Computed values

DFT-PBEsol predicts that monoclinic Ti4CoSe8 (C2/m) has a density of 6.040 g/cm³, a mean distance to the nearest neighbour of 2.461 Å, a lattice constant a of 11.57 Å, a lattice constant b of 6.977 Å, a lattice constant c of 8.305 Å and a β of the conventional cell of 133.6 °.
TASK gives Ag2TeI6 (R-3) (remark: doubtful) a mean electron effective mass of 3.05 electron masses.
DFT-PBEsol predicts that monoclinic ZnN6 (C2) (under 2 GPa pressure) (remark: doubtful) has a mean electron effective mass of 1.15 electron masses.
DFT (LDA) gives tetragonal CrNi6Sn (P4/mmm) (+1% [001] uniaxial strain) a density of states within about 0.2 eV of the Fermi level of 0.929 states/eV per atom, a spin polarisation near the Fermi level of 61.71 % and a largest spin moment on one atom of 1.452 μB.
DFT-PBEsol predicts that SrMnZnP (P4/nmm) has a bulk modulus of 63 GPa.
DFT-r2SCAN gives cubic Mg2GeSe4 (Fd-3m) a bulk modulus of 62 GPa.
DFT-r2SCAN predicts that hexagonal YZnIn (P-62m) has a volume of 22.6 Å³ per atom.
RPA@r2SCAN gives NbIr2 (P6/mmm) a formation energy of -0.30 eV per atom.
DFT-r2SCAN gives orthorhombic Si2CN4 (Aea2) (+1% [010] uniaxial strain) an energy relative to the unstrained cell of 1.612 meV/atom and a uniaxial stress, positive in tension of 3.936 GPa.
r2SCAN+D4 gives triclinic C5H4N2O3Te2 (P-1) (remark: doubtful: it includes the strain energy of another functional's geometry) a formation energy of -0.29 eV per atom.
DFT-PBEsol predicts that tetragonal Sc4ZrFe5 (P4/mmm) has a net magnetic moment of 0.24 μB per atom.
DFT-HSE06 predicts that cubic Ni3Sb (Pm-3m) has a calculated band gap of 0.00 eV.